First-principles data

We ran GGA-PBEsol on a neutral native Cu interstitial in CuGaZr (space group P-6m2) (36-atom supercell) and found that its average DOS within approximately ±0.4 eV of the Fermi level is 0.472 states/eV per atom.
When a neutral Ca-site vacancy (next to 5 Al and 2 Si) in Al3Ca4Si (space group Pmm2) (32-atom supercell) is calculated with GGA-PBEsol, the average DOS within approximately ±0.4 eV of the Fermi level is 0.605 states/eV per atom.
We ran GGA-PBEsol on PtRu(110) (space group P4/nmm) (film 3.8 angstroms in thickness) and found that its average DOS within approximately ±0.2 eV of the Fermi level is 1.531 states/eV per atom.
When a (110) film of Ir2Co (about 9 Å thick ({100} on the underlying cubic axes), with Rh for the outermost Co) is calculated with rev-vdW-DF2, the total magnetic moment per atom is 0.20 μB per atom.
We ran r²SCAN on a neutral interstitial Kr atom in GeSn2Te4 (space group P-1) (35-atom supercell) and found that its maximum atomic displacement in the host lattice is 3.148 Å.
When the (10-10) surface of Nb2IrAl3 (space group P63/mmc) (13.4 Å film) is calculated with HSE (remark: doubtful: it includes the strain energy of another functional's geometry), the surface energy σ is 1.92 J/m².
When Ag4CsF12K3 (space group P422) is calculated with LAK, the average DOS within approximately ±0.4 eV of the Fermi level is 0.278 states/eV per atom.
We ran HSE12s on PtRhScY(110) (space group P4mm) (film 4.7 angstroms in thickness) (remark: doubtful: it includes the strain energy of another functional's geometry) and found that its surface energy σ is 1.20 J/m².
When a neutral Ti antisite on the Sr site in O6Sr2TiZr (space group C2/m) (30-site supercell, all Δμ = 0 relative to the elemental phases) is calculated with r²SCAN+rVV10 (remark: doubtful: it includes the strain energy of another functional's geometry), the E_form is 3.64 eV.
When a neutral interstitial H atom in Al2RhZr6 (space group P-62m) (27-atom supercell) is calculated with HSE, the average DOS within approximately ±0.4 eV of the Fermi level is 0.730 states/eV per atom.
When Br4CuGa (space group C2) is calculated with HSE, the E_onset (α = 10 μm⁻¹) is 3.937 eV, the optical reflectivity at a wavelength of 589 nm is 11.70 %, the real refractive index (589 nm) is 2.040, the extinction coefficient at 589 nm is 0.000, the real refractive index (193 nm) is 2.200 and the extinction coefficient at 193 nm is 0.735.
We ran MS-B86bl on As2La4O4P2Pd3Pt (space group Fmm2) (remark: doubtful: it includes the strain energy of another functional's geometry) and found that its heat of formation is -1.92 eV per atom.
We ran HSE06+D3(BJ) on Ge on the Sn site (site 2 of 2) in Se10Sn3Ti2 (space group P-1) (1/6 substitution) and found that its average DOS within approximately ±0.4 eV of the Fermi level is 0.268 states/eV per atom.
We ran DFT-LDA on P on the O site (site 3 of 3) in FInMoO4 (space group C2/m) (1/16 substitution) (remark: doubtful: it includes the strain energy of another functional's geometry) and found that its substitution energy E_sub is 5.38 eV.
When a neutral Sb-site vacancy in Ga3Nb3Sb3Ti7 (space group P-62m) (32-atom supercell) is calculated with r²SCAN+SOC (remark: doubtful: the average over energy may be far from the value at the Fermi level itself, and can even change the other way), the average DOS within approximately ±0.4 eV of the Fermi level is 0.843 states/eV per atom.
We ran GGA-PBEsol on As2SbSe6 (space group C2/c) and found that its heat of formation is -0.06 eV per atom.